First-principles data

HISS predicts that LaScGa$_{2}$ [Cmmm, #65] has a volume per atom of 22 Å3/atom.
HSE06+D3 predicts that LuSbBr$_{6}$ [C2, #5] has a wavenumber of the lowest-lying optical phonon at the Brillouin zone centre (negative if imaginary) of 36.05 cm-1.
optB86b-vdW gives LiAgCdSiSe$_{3}$Te [P1, #1] a volume per atom of 26 Å3/atom.
rSCAN predicts that ZrRh$_{3}$B [Pm-3m, #221] has a volume per atom of 14 Å3/atom.
DFT (PBEsol) predicts that MoIrGe [Imma] has a polycrystalline P-wave velocity of 5.132 km s⁻¹, a shear sound speed (polycrystalline) of 2.447 km s⁻¹ and a Debye temperature from elastic wave velocities of 334.8 K.
PET-OMat-S (machine-learned potential) gives W$_{3}$TiC$_{4}$ [P-6m2, #187] a volume per atom of 11 Å3/atom.
DFT (PBEsol) gives ordered Ga$_{0.4}$Al$_{0.6}$P [Cm, #8] a mass density of 3.064 g cm⁻³, an average distance from each atom to its closest neighbor of 2.362 Å, a lattice constant a of 12.80 Å, a unit-cell parameter b of 3.861 Å, a unit-cell parameter c of 9.454 Å and a conventional-cell β of 119.5 degrees.
r2SCAN-L predicts that InTa3B8 [P6/mmm] has a density of states within about 0.4 eV of the Fermi energy of 0.256 states/eV per atom.
HSE06 hybrid DFT gives Cu$_{3}$SnTe$_{4}$ [I-42m, #121] a volume per atom of 28 Å3/atom.
revTPSS gives RbPbSbBr$_{4}$Cl$_{2}$ [C2, #5] (remark: doubtful: it includes the strain energy of another functional's geometry) an energy relative to the composition-weighted average of RbPbSbCl$_{6}$ and RbPbSbBr$_{6}$ in their P312 forms of -0.125 meV per atom.
BEEF-vdW predicts that ordered Mg$_{0.5}$Cd$_{0.25}$Zn$_{0.25}$Te [Cm, #8] has a volume per atom of 34 Å3/atom.
HSE06 hybrid DFT predicts that CdSnZn$_{2}$Te$_{4}$ [I-4, #82] (-1.5% axial strain in the [001] direction) has a calculated minimum direct band gap of 1.883 eV, an energy difference ΔE with respect to the unstrained lattice of 0.448 meV per atom and a uniaxial tensile stress (negative in compression) of -0.270 GPa.
SevenNet-l3i5 (machine-learned potential) predicts that Sr$_{2}$Zn$_{2}$OSe$_{2}$F$_{2}$ [I4/mmm, #139] has an incompressibility of 65 GPa.
r2SCAN meta-GGA gives CsYSeTe [R3m, #160] a static dielectric constant ε$_{0}$ of 12.
r2SCAN+rVV10 predicts that Sr2Ni2Ru2Si3Ge [C2] (+1.5% biaxial strain in the (001) plane, other dimensions held) has a density of states within about 0.2 eV of the Fermi energy of 0.368 states/eV per atom, an energy difference ΔE with respect to the unstrained lattice of 5.176 meV per atom and a mean in-plane normal stress in the tension-positive convention of 3.025 GPa.
r2SCAN meta-GGA gives Nb$_{5}$Ga [P2/m, #10] (+1.5% axial strain in the [100] direction) a lattice constant a of 4.539 Å, a unit-cell parameter b of 3.424 Å, a unit-cell parameter c of 7.147 Å, a mass density of 8.424 g cm⁻³, an average distance from each atom to its closest neighbor of 2.807 Å and a minimum first-shell distance around Nb of 2.769 Å.